Calculated properties

monoclinic Y2O3 (C2/m), [100], [010] shear strain component = +2.25%; HSE06 hybrid DFT; calculated E_g: 5.59 eV; vs experimental value: unstrained Y2O3 (cubic, Ia-3): band gap 5.6 eV
Cu4ZrS4 (I-42m); r2SCAN meta-GGA; calculated E_g: 1.92 eV
InVO4 (Cmcm); DD-r²SCANH; calculated E_g: 5.88 eV
Cd4Se3Te (R-3m); HISS; calculated E_g: 0.00 eV
ScWN3 (Ama2), on the lattice of YWN3; r2SCAN meta-GGA; calculated E_g: 1.38 eV
TlIn4I2Br3 (Imm2); r2SCAN meta-GGA; calculated E_g: 1.43 eV
NaLuRuH6 (F-43m); r²SCAN+SOC; calculated E_g: 2.96 eV
CdMg5S4Te2 (P3m1); r²SCANh; calculated E_g: 2.13 eV
chalcopyrite MgSiP2 (I-42d); SCAN+rVV10; calculated E_g: 1.59 eV; vs experimental value: band gap 2.03 eV (chalcopyrite)
GeBrI (C2/m); rVV10; calculated E_g: 1.93 eV
BaSrBi2O2Se3 (Cm); HSE06 hybrid DFT; calculated E_g: 1.87 eV
Cu2InGaS4 (I-4), uniaxial strain ε = -1.5% along [110]; DD-RSH-CAM; calculated E_g: 2.22 eV
AgCuZn2 (Pmm2); WC; calculated E_g: 0.00 eV
In2AlGaPAs3 (Cm); GLLB-SC; calculated E_g: 1.19 eV
Lu2Ga (I4/mmm), with the lattice vectors of Y2Ga; r2SCAN meta-GGA; calculated E_g: 0.00 eV
PbSiCSn (P3m1); HSE06 hybrid DFT; calculated E_g: 0.00 eV
Ge5Si (P21); HSE06 hybrid DFT; calculated E_g: 1.07 eV
AgSn5 (Cmmm); HSE06 hybrid DFT (remark: doubtful: it relaxed to a cell whose proportions differ from the given one's by over 8%); calculated E_g: 0.00 eV
BaMgCu (P4/nmm), with the lattice vectors of BaMgAu; DFT-LDA; calculated E_g: 0.00 eV
Hf3Bi (Pm-3n), with the lattice vectors of Nb3Bi; r²SCAN+rVV10; calculated E_g: 0.00 eV
PbRuTeO6 (P312), +2% biaxial strain in the (0001) plane; r2SCAN meta-GGA; calculated E_g: 0.36 eV
GeTl2Se2O8 (R-3m); r2SCAN meta-GGA; calculated E_g: 3.43 eV
AuGaTeSe (I212121); HSE06 hybrid DFT; calculated E_g: 0.30 eV
Cd3HgTe4 (R3m), uniaxial strain ε = +2.25% along [1-100]; B3PW91; calculated E_g: 1.06 eV; vs experimental value: Cd0.75Hg0.25Te (alloy, F-43m): optical gap 1.03 eV (film, electrodeposited, annealed at 300 C, optical absorption)
CaCu2InS4 (I-42m); HSE06 hybrid DFT; calculated E_g: 0.00 eV
ZnCd3Te4 (R3m); HSE12s; calculated E_g: 1.64 eV
CsZn4P2As (P4/mmm); B3LYP; calculated E_g: 1.25 eV
ZrTe (P-6m2), biaxial ε_∥ = +2.4%, (10-10) plane; DFT-LDA; calculated E_g: 0.00 eV
Zn3In2Te2 (R-3m), with the lattice vectors of Ni3In2Te2; HSE06 hybrid DFT; calculated E_g: 0.00 eV
SrFeCoSi2 (F222); r2SCAN meta-GGA; calculated E_g: 0.00 eV
BiSbSTe2 (Cm), -2% uniaxial strain along [010]; PBEsol+D3; calculated E_g: 0.43 eV
Hf6NiGe2 (P-62m), +1% [0001] uniaxial strain, lateral dimensions fixed; r2SCAN meta-GGA; calculated E_g: 0.00 eV